First-principles data

| formula | system | theory | remark | energy of the parent bulk crystal relative to the bulk monoclinic (P21/c) phase [meV per cation] |
|---|---|---|---|---|
| free-standing (011) slab of polar orthorhombic (Pca21) HfO2 with 8 cation layers | P ∥ c, 5 H2O(ads) per face, 37 Å² cell | PBEsol on r²SCAN+rVV10 geometries | not checked against measurements | 60.0 |
| free-standing (011) slab of polar orthorhombic (Pca21) ZrO2 with 8 cation layers | polar axis c, with 1 × (O added as a peroxide) on each face per 38 Å² cell, faces named by its polarization as cut | LDA on r²SCAN+rVV10 geometries | not checked against measurements | 40.1 |
| a free-standing (101) film of 8 cation layers cut from polar orthorhombic (Pca21) Hf0.5Zr0.5O2 | polar axis c, Hf and Zr in alternate planes, in-plane lattice relaxed, with areas as cut, bare, faces named by its polarization as cut | r²SCAN+rVV10 | not checked against measurements | 38.7 |